Calculated properties

Calculations on the reaction La-O + NH3 → La-NH2 + H-O of one molecule with one La-O bond in glassy La2Hf2O7 (at one 2.55 Å bond picked as typical, with the attacked La bonded to 8 O, and the leaving O to 1 Hf and 3 La at angles of 101°, 111° and 115° to the bond, in the product) with r2SCAN+rVV10 (remark: a learned potential made the glass; other bonds change too; the attacked bond doesn't fully break) yield a Bader charge of the attacked La of 2.17 e, a Bader charge of the leaving O of -1.35 e, a Bader charge of the molecule's N of -1.53 e and a Bader charge of the transferred H of 0.59 e.
With r2SCAN+rVV10, we obtain for the reaction La-O + HCl → La-Cl + H-O of one molecule with one La-O bond in glassy LaAlO3 (at one 2.5 Å bond picked for a low transition state, with the attacked La bonded to 6 O, and the leaving O to 1 Al and 3 La at angles of 91°, 111° and 141° to the bond, before the molecule comes) (remark: a learned potential made the glass) a Bader charge of the attacked La of 2.17 e and a Bader charge of the leaving O of -1.52 e.
With r2SCAN+rVV10, we obtain for the reaction La-O + NH3 → La-NH2 + H-O of one molecule with one La-O bond in glassy La2Si2O7 (at one 2.36 Å bond picked for a low transition state, with the attacked La bonded to 7 O, and the leaving O to 3 La at angles of 109° and 110° to the bond, with the molecule beside it, before it reacts) (remark: a learned potential made the glass; other bonds change too) a Bader charge of the attacked La of 2.19 e, a Bader charge of the leaving O of -1.33 e, a Bader charge of the molecule's N of -1.42 e and a Bader charge of the transferred H of 0.46 e.